DFT (r2SCAN) predicts that As1 Mg2 Ni3 in P6₃/mmc, no. 194 has a DOS at E_F of 0.37 per eV per atom.